Crystal  System  Theory  Remark  Result
clean Ru(0001)  surface Ru atom (bonded to H and 9 Ru, and to C of the adsorbate; level with the adsorbate-free surface's top heavy atom; one of 4 alike) beside the adsorbed product of the step ZnEt* → Zn* + Et* (earlier: ZnEt2 dissociates at its bond to Et), coverage 0.99 × 10¹⁴ cm⁻²  r2SCAN+rVV10  the product may have lower forms  Ru–H bond length 1.95 Å; minimum Ru–Ru bond length 2.57 Å; maximum bond distance r_max(Ru–Ru) 2.76 Å; substrate–adsorbate bond distance d(Ru–C) 2.38 Å
pristine RuAl (110) facet  surface Ru atom (bonded to H, 6 Al and 4 Ru; level with the adsorbate-free surface's top heavy atom; one of 2 alike) beside reacted SiH3(NMe2) (split into C2H7NSi (on Al and Ru) and 2 × H (on Ru)), coverage 1.00 × 10¹⁴ cm⁻²  r2SCAN+rVV10  other products may be lower  Ru–H bond length 1.86 Å; shortest Ru-Al bond distance 2.56 Å; longest Ru–Al bond 2.61 Å; minimum Ru–Ru bond length 2.93 Å; maximum bond distance r_max(Ru–Ru) 3.01 Å